DFT results

At the DFT-r2SCAN level, a (0001) slab of PdHfTi2S6 [R-3, rhombohedral] shows a surface energy of 0.33 J/m².
At the r2SCAN+U level, AgAu2V3O12 [C2/c, monoclinic] shows a density of 5.08 g/cm³ and an energy above competing phases of 70 meV/atom.